r2SCAN predicts that Ca1 Ga1 In2 Sn1 [Cmcm] has a plasma frequency ωp of 5.79 eV, a root mean square (RMS) electron velocity on the Fermi surface of 8.84 ×10⁵ m/s, a ρ0λ product of 14.0 ×10⁻¹⁶ Ω m², a min. plasma freq. of 4.79 eV, a highest plasma frequency ωp in any direction of 6.57 eV and a resistivity × MFP along the best axis of 12.1 ×10⁻¹⁶ Ω m².
r2SCAN gives Cu1 Hf1 Zr1 [Cmcm] a plasma frequency ωp of 3.52 eV, a root mean square (RMS) electron velocity on the Fermi surface of 4.28 ×10⁵ m/s, a ρ0λ product of 18.5 ×10⁻¹⁶ Ω m², a min. plasma freq. of 3.14 eV, a highest plasma frequency ωp in any direction of 3.90 eV and a resistivity × MFP along the best axis of 15.0 ×10⁻¹⁶ Ω m².
r2SCAN predicts that Co3 Si2 Y1 [Imma] has a plasma frequency ωp of 2.69 eV, a root mean square (RMS) electron velocity on the Fermi surface of 3.63 ×10⁵ m/s, a ρ0λ product of 26.7 ×10⁻¹⁶ Ω m², a min. plasma freq. of 1.92 eV, a highest plasma frequency ωp in any direction of 3.74 eV and a resistivity × MFP along the best axis of 16.0 ×10⁻¹⁶ Ω m².
r2SCAN predicts that Co1 Cu1 Ta4 [P4/mcc] has a plasma frequency ωp of 3.28 eV, a root mean square (RMS) electron velocity on the Fermi surface of 2.53 ×10⁵ m/s, a ρ0λ product of 12.5 ×10⁻¹⁶ Ω m², a min. plasma freq. of 3.07 eV, a highest plasma frequency ωp in any direction of 3.67 eV and a resistivity × MFP along the best axis of 9.82 ×10⁻¹⁶ Ω m².
r²SCAN+rVV10 gives AuTe2Cl [Cmcm] a plasma frequency ωp of 1.09 eV, a root mean square (RMS) electron velocity on the Fermi surface of 4.49 ×10⁵ m/s, a ρ0λ product of 219 ×10⁻¹⁶ Ω m², a min. plasma freq. of 0.18 eV, a highest plasma frequency ωp in any direction of 1.60 eV and a resistivity × MFP along the best axis of 127 ×10⁻¹⁶ Ω m².
r2SCAN gives Ga1 Ir2 Nb1 [P4/mmm] a plasma frequency ωp of 6.64 eV, a root mean square (RMS) electron velocity on the Fermi surface of 7.94 ×10⁵ m/s, a ρ0λ product of 9.26 ×10⁻¹⁶ Ω m², a min. plasma freq. of 6.38 eV, a highest plasma frequency ωp in any direction of 6.77 eV and a resistivity × MFP along the best axis of 8.58 ×10⁻¹⁶ Ω m².
r²SCAN+rVV10 predicts that Ag2 Al1 Sn1 Te4 [I-4] has a plasma frequency ωp of 1.60 eV, a root mean square (RMS) electron velocity on the Fermi surface of 2.33 ×10⁵ m/s, a ρ0λ product of 48.7 ×10⁻¹⁶ Ω m², a min. plasma freq. of 1.17 eV, a highest plasma frequency ωp in any direction of 1.77 eV and a resistivity × MFP along the best axis of 40.7 ×10⁻¹⁶ Ω m².
r2SCAN predicts that B2 Pd1 Rh2 [Cc] has a plasma frequency ωp of 3.48 eV, a root mean square (RMS) electron velocity on the Fermi surface of 4.16 ×10⁵ m/s, a ρ0λ product of 18.6 ×10⁻¹⁶ Ω m², a min. plasma freq. of 3.16 eV, a highest plasma frequency ωp in any direction of 3.77 eV and a resistivity × MFP along the best axis of 14.8 ×10⁻¹⁶ Ω m².